Simulation summary

Q: What does GGA-PBEsol give for a (100)-oriented surface of pyrite-type PdSe2 (thickness t = 6.3 Å)?
A: The mean distance to the nearest neighbour is 2.463 Å, the distance between the film's outermost nuclei is 4.631 Å and the shortest distance between two atoms is 2.438 Å.

Q: What does GGA-PBEsol give for a (001) thin film of CsI (thickness ≈ 8 Å, K substituted for the outermost Cs)?
A: The mean distance to the nearest neighbour is 3.380 Å, the height between the outermost atoms is 3.536 Å and the distance from a replaced site to the nearest atom of the rest of the film is 3.380 Å.

Task: estimate the GGA-PBE result for a (110)-oriented surface of zincblende SnGe (H-passivated thin film, t = 8.8 Å).
Answer: surface energy relative to the bulk and H2 molecules 0.392 J/m²

Task: estimate the GGA-PBE result for Mg2SSe (space group R3m, no. 160).
Answer: lattice constant a 4.128 Å, lattice constant c 20.26 Å, density 2.660 g/cm³, mean distance to the nearest neighbour 2.498 Å and shortest distance between two atoms 2.465 Å

Task: estimate the EAM (force field) result for a (110)-oriented surface of Mo3W (space group P4/mmm, no. 123) (thickness t = 4.4 Å).
Answer: surface energy 2.27 J/m2

Q: What does r²SCAN give for the (100) surface of CsCrCl3 (space group C2/m) (18.6 Å film) (remark: not the ground state)?
A: The surface energy is 0.14 J/m2.

Q: What does r2SCAN+SOC give for Nb substituting for W (next to 2 Mo and 6 W) in W3Mo2 (space group Fmmm) (16.7% Nb)?
A: The density of states within about 0.4 eV of the Fermi level is 0.470 states/eV per atom.

Task: estimate the GGA-PBE result for the (11-20) surface of Ba2N (space group R-3m) (10.1 Å film).
Answer: work function 2.14 eV

Task: estimate the GGA-PBEsol result for a neutral lithium-site vacancy (site 1 of 2) in NbTaLi2S6 (space group R3, no. 146) (supercell of 30 atoms) (remark: doubtful).
Answer: net spin moment of the cell 0.434 μB and largest spin moment on one atom 0.029 μB

Q: What does PET-OMat-S (machine-learned potential) give for a neutral carbon-site vacancy in Pd2BaCTe (space group Pmm2, no. 25) (30-atom supercell, elemental reference states)?
A: The defect formation energy is -2.19 eV.

Task: estimate the LDA result for bismuth on the tellurium site (site 1 of 2) in Y4SeSTe4 (space group Imm2, no. 44) (1 in every 12 substituted) (remark: doubtful: it relaxed to a cell whose proportions differ from the given one's by over 8%).
Answer: substitution energy 2.12 eV

Q: What does r²SCAN give for a neutral sulfur interstitial in Pb7S2Te5 (space group C2/m, no. 12) (42-atom supercell, elemental reference states) (remark: doubtful: it includes the strain energy of another functional's geometry)?
A: The defect formation energy is 1.37 eV.

Q: What does SevenNet-l3i5 (machine-learned potential) give for fluorine on the oxygen site (next to 2 Nb and 1 Ru) in NbRuO4 (space group Cmmm, no. 65) (1 in every 16 substituted)?
A: The substitution energy is -0.27 eV.

Task: estimate the PW91 result for the (010) surface of MgZn3O4 (space group Amm2) (11.9 Å film).
Answer: ionization energy 5.94 eV

Q: What does PET-OMAD-S (machine-learned potential) give for In5Ta3 (space group Im-3m, no. 229) (remark: doubtful: the cell and its end members may not have kept one structure)?
A: The energy of mixing from Ta and In in the Im-3m structure is 420.0 meV/atom.

Task: estimate the HSE06@PBE result for a (110)-oriented surface of chalcopyrite GaAgSe2 (space group I-42d, no. 122) (thickness t = 8.6 Å).
Answer: theoretical band gap 2.22 eV
In the lab, bulk GaAgSe2 (I-42d) shows a band gap of 1.8 eV.

Task: estimate the PET-OMAD-S (machine-learned potential) result for HfZrN2 (space group C2/m).
Answer: bulk modulus 253 GPa

Task: estimate the LAK result for GeBi2Se2Te2 (space group R3m).
Answer: mean electron mass 0.17 m_e

Task: estimate the MEAM (force field) result for a (010)-oriented surface of Al3Ni2Co (space group P21/m, no. 11) (thickness t = 6.0 Å).
Answer: surface energy 1.49 J/m2

Task: estimate the MACE-MPA-0 (machine-learned potential) result for the (001) surface of Mo2C (space group Pbcn) (7.8 Å film).
Answer: surface energy 3.24 J/m2

Task: estimate the r²SCAN result for a (100)-oriented surface of Sc5YN6 (space group C2/m, no. 12) (thickness t = 9.6 Å).
Answer: electron affinity 2.79 eV

Task: estimate the GGA-PBE result for a two-dimensional structure of PtTe2.
Answer: electron affinity 4.04 eV

Q: What does GGA-PBE give for the (001) surface of pyrite-type NiAs2 (space group Pa-3) (8.7 Å film)?
A: The surface energy is 0.67 J/m2.

Task: estimate the rSCAN result for Al3Ga2As2Sb3 (space group Cm, no. 8).
Answer: theoretical band gap 0.72 eV